Computed values

r²SCAN run on VIr₄Ba₅O₁₈ in P1 (remark: the magnetic order is undecided) finished: total magnetic moment per atom = 0.04 μB per atom
r²SCAN run on Ta₂K₃O₇ in I4/mmm (remark: the magnetic order is undecided) finished: total magnetic moment per atom = 0.08 μB per atom
r2SCANh run on Sr24ZrSn3O32 in Pm-3m finished: total magnetic moment per atom = 0.00 μB per atom
B3LYP run on La16Bi15AlO48 in R3 finished: total magnetic moment per atom = 0.00 μB per atom
r²SCAN run on CeTeO₅ in C2/c finished: total magnetic moment per atom = 0.00 μB per atom
r²SCAN run on In₇Pt₄La₃ in C2/m finished: total magnetic moment per atom = 0.00 μB per atom
r²SCAN run on chalcopyrite CuAlSe2 in I-42d finished: total magnetic moment per atom = 0.00 μB per atom
r²SCAN run on Gd₃La in P6₃/mmc finished: total magnetic moment per atom = 6.14 μB per atom
r2SCAN+U run on pyroxmangite (MnSiO₃) in P1̄ (remark: the magnetic order is undecided) finished: total magnetic moment per atom = 0.00 μB per atom
r2SCANh run on RhAs2 in P21/c finished: total magnetic moment per atom = 0.00 μB per atom
r²SCAN run on KSnAs in P63mc finished: total magnetic moment per atom = 0.00 μB per atom
r2SCAN+rVV10 run on PdBi₂₄Te₂₃Se₂₄ in P1 finished: total magnetic moment per atom = 0.00 μB per atom
optB86b-vdW run on Sn2SeBr2 in R-3m finished: total magnetic moment per atom = 0.00 μB per atom
r²SCAN run on NdCsS₂ in P6₃/mmc (remark: 4f moments left out) finished: total magnetic moment per atom = 0.00 μB per atom
HSE run on Rh₃ScFe₄Zn₄O₁₆ in C2/m finished: total magnetic moment per atom = 0.00 μB per atom
r2SCAN+U+rVV10 run on SnNi₇O₁₆ in P3̄m1 finished: total magnetic moment per atom = 0.00 μB per atom